{"formula": "Si(100)-(2×1) passivated with one H per dimer atom (two per dimer)", "case": "etch step (*Ge)2(*GeH)SiH + HCl(g) → (*Ge)(*GeH)SiHCl + *GeH (HCl breaking the Si-Ge back bond; Ge in place of three of the site's Si neighbours), surface area of 1.18 nm² per cell", "xc": "RPBE//r²SCAN+rVV10", "remark": "not checked against measurements", "binding energy of the reactant on the surface before reaction (negative if bound) [eV]": 0.14, "reaction energy ΔE = E(product) − E(separated reactants), most favorable site found [eV]": 0.30}